Computed values

With PBE0-D3(BJ)//ωB97X-D3(BJ), we obtain for the gas-phase dissociative ionization e⁻ + SeCl(SMe) → SeCl + SMe⁺ (rearranged) + 2 e⁻ (remark: not checked against measurements) a 0 K thermochemical limit for the reaction of 10.48 eV.
Calculations on the gas-phase ion-pair formation e⁻ + ReO2F3 → ReO2F2⁺ + F⁻ + e⁻ with CCSD(T)//ωB97X-D3(BJ) (remark: not checked against measurements; some of this molecule's thresholds have a large triples correction) yield a 0 K thermochemical limit for the reaction of 10.04 eV.
With CCSD(T)//ωB97X-D3(BJ), we obtain for [M − C3H5]⁺ formation by electron-impact dissociative ionization of gas-phase M = Ir(allyl)(CO)$_{2}$, e⁻ + M → Ir(CO)$_{2}$⁺ + allyl + 2 e⁻ (remark: not checked against measurements; a ground state's spin is unsure) a 0 K thermochemical limit for the reaction of 11.97 eV.
Calculations on the gas-phase dissociative ionization e⁻ + SbCl2(OiPr) → SbCl2⁺ + OiPr + 2 e⁻ with CCSD(T)//ωB97X-D3(BJ) (remark: not checked against measurements) yield a 0 K thermochemical limit for the reaction of 11.62 eV.
Calculations on the gas-phase dissociative electron attachment e⁻ + SiCl3(OiPr) → SiCl2(OiPr) + Cl⁻ with CCSD(T)//ωB97X-D3(BJ) (remark: not checked against measurements) yield a 0 K thermochemical limit for the reaction of 1.32 eV.
Calculations on the gas-phase dissociative ionization e⁻ + Hf(NHtBu)(OMe)3 → Hf(OMe)3⁺ + NHtBu + 2 e⁻ with B2GP-PLYP-D3(BJ)//ωB97X-D3(BJ) (remark: not checked against measurements) yield a 0 K thermochemical limit for the reaction of 10.28 eV.
With CCSD(T)//ωB97X-D3(BJ), we obtain for the gas-phase ion-pair formation e⁻ + AsCl2(OtBu) → AsCl2⁻ + OtBu⁺ (rearranged) + e⁻ (remark: not checked against measurements; a ground state's spin is unsure) a 0 K thermochemical limit for the reaction of 7.38 eV.
Calculations on the process e⁻ + SnF$_{4}$(C$_{2}$H$_{4}$) → SnF$_{3}$(C$_{2}$H$_{4}$)⁻ + F (DEA, gas phase, product anion as loosely associated fragments) with CCSD(T)//ωB97X-D3(BJ) (remark: not checked against measurements) yield a 0 K thermochemical limit for the reaction of 0.58 eV.